At the rev-vdW-DF2 level, trigonal Pb2ZnSe3 (space group P3m1) shows a hole conductivity effective mass (directional harmonic mean) of 0.510 mₑ. According to GLLB-SC, cubic ZrSi5N8 (space group F-43m) has a hole conductivity effective mass (directional harmonic mean) of 1.660 mₑ.